Calculated properties

[GGA-PBEsol] trigonal Sn2Al4Ca3 [P31m]: density of states within about 0.4 eV of the Fermi level = 0.341 states/eV per atom
[WC] tetragonal NiPt4Fe4Mn [P4mm] (remark: not the ground state): density of states within about 0.4 eV of the Fermi level = 0.790 states/eV per atom, spin polarisation near the Fermi level = -44.01 %, largest spin moment on one atom = 3.512 μB